Task: estimate the HSE06 on r2SCAN geometries result for an O atom (bonded to 4 Ga; to 3 Ga without the defect; 2.76 Å from the defect) at an O vacancy holding one H (charge -1; as H on metal; the missing O was bonded to 3 Ga; nearest metals Ga at 1.6 Å, Ga at 1.9 Å, Ga at 2.1 Å, Ga at 3.2 Å and Ga at 3.4 Å) in amorphous Ga2O3 (remark: such values missed their lab check; a learned potential made the glass; metals trap two of the electrons).
Answer: ¹⁷O quadrupole coupling C_Q (eQV_zz/h) 4.13 MHz

Q: What does LAK on r2SCAN geometries give for a Ga atom (bonded to 5 O at 1.91 to 2.06 Å) in amorphous Ga-Zn mixed oxide with a molar Ga-to-Zn ratio of 5:1 (defect-free, melt-quenched sample 4) (remark: such values missed their lab check; a learned potential made the glass)?
A: The gallium-71 quadrupolar coupling C_Q is -5.6 MHz.

Q: What does harmonic transition-state theory on RPBE//rev-vdW-DF2 give for the elementary step SiH2I2* → SiHI2* + H* on the F-precovered (5.1 per nm²) Si-terminated PtSi(011) surface, axes b < a < c (lateral cell area: 1.58 nm²) (remark: any barrier to entering the layer is left out)?
A: The log10(sr) at 300 °C, with sr the reactive sticking coefficient without blocking by the layer is -15.9.

Q: What does harmonic transition-state theory on RPBE//rev-vdW-DF2 give for the reaction HI* + O* → OH* + I* on Sc/Si-terminated ScSi(010) (axes c < a < b)?
A: The log10 of the forward reaction rate per site in s⁻¹ at unit coverages and 200 °C is 11.8, the log10 of the forward reaction rate per site in s⁻¹ at unit coverages and 300 °C is 11.9, the log10 of the forward reaction rate per site in s⁻¹ at unit coverages and 400 °C is 11.9 and the log10 of the reverse rate coefficient in s⁻¹ per surface site at 300 °C, for unit coverages of the reacting species is -7.4.

Task: estimate the PBEsol result for polar orthorhombic (Pca21) Hf0.5Zr0.5O2 with Lu on 6.25% of the cation sites and compensating vacancies on 1.56% of the O sites ((111) film at 0% biaxial strain, one quasi-random Hf15Zr15Lu2O63 cell, uniform polarization reversal through the tetragonal structure) (remark: the same calculation in r2SCAN+rVV10 missed its lab check; probably an upper bound; real films switch at far lower fields).
Answer: intrinsic coercive field from the maximum slope of the switching path, forward 10.6 MV/cm and intrinsic coercive field from the maximum slope of the switching path, backward 9.8 MV/cm

Task: estimate the optB88-vdW on rev-vdW-DF2 geometries result for an ordered monolayer of the carboxylic acid C3H6O2 (R-COOH → RCOO* + H*, R = ethyl, H* on a surface anion) on rutile TiO2, clean (110) surface (coverage 3.49 molecules nm⁻², 2 per surface cell) (remark: not checked against measurements; sensitive to the slab's thickness; protons moved, so the layer isn't quite the equation's product).
Answer: average reaction energy per adsorbate (uncoated surface and gas as reference, negative = favourable) -1.90 eV

Q: What does ωB97X-D3(BJ) give for gas-phase ligand exchange between GeH4 and TiCl4 to form GeH3Cl and TiHCl3?
A: The S(products) − S(reactants) at 298 K and 1 bar is 31.2 J/(mol K) and the zero-point energy difference (products minus reactants) is -0.6 kJ mol⁻¹.

Q: What does PBEsol give for the band of the rock of CH3 bonded to Si (the highest in wavenumber of 3 such; 3 modes per cell) at the reacting site after the step SiMe3(NMe2) → SiMe3* + NMe2* on clean Ag(111) (A_cell = 1.2 nm²) (remark: such values missed their lab check in r2SCAN+rVV10; the product may have lower forms)?
A: The intensity-weighted harmonic frequency ΣI_iω_i/ΣI_i is 792 cm^-1.